{"compound": "Sr-Pd-Bi compound Sr₂Pd₃Bi₄", "space_group": "Fmmm", "method": "r²SCAN+rVV10", "electric field gradient Vzz at Sr [×10²¹ V/m²]": 5.76, "EFG asymmetry (Sr)": 0.41, "modulus of the strontium nuclear quadrupole coupling e²Qq/h [MHz]": 42.5, "highest zero-field quadrupole resonance frequency of the Sr nuclei [MHz]": 6.99, "electric field gradient Vzz at Bi [×10²¹ V/m²]": -24.6, "EFG asymmetry (Bi)": 0.68}
{"compound": "YGeS₃", "space_group": "P2₁/c", "method": "r²SCAN", "shortest Ge–S bond length [Å]": 2.20, "shortest Y–S bond length [Å]": 2.77}
{"compound": "cesium vanadium selenide Cs₂VSe₃", "space_group": "Cmcm", "method": "r²SCAN+rVV10", "electric field gradient Vzz at Cs [×10²¹ V/m²]": -6.25, "EFG asymmetry (Cs)": 0.93, "modulus of the cesium nuclear quadrupole coupling e²Qq/h [MHz]": 0.518, "highest zero-field quadrupole resonance frequency of the Cs nuclei [MHz]": 0.101, "electric field gradient Vzz at V [×10²¹ V/m²]": 8.17, "EFG asymmetry (V)": 0.01}
{"compound": "La-Au-In compound La₂AuIn₈", "space_group": "P4/mmm", "method": "r²SCAN", "reflectance (λ = 450 nm) [%]": 64, "reflectance (λ = 550 nm) [%]": 70, "reflectance (λ = 633 nm) [%]": 71, "reflectance (λ = 650 nm) [%]": 71}